Mn at the Σ11 (332)[1-10] STGB in fcc Cu, 0.83 solute atoms/nm² by RPBE (remark: the same calculation in r2SCAN missed its lab check) => E_seg at the most stable site (reference: most stable site in bulk Cu, negative = bound) -0.15 eV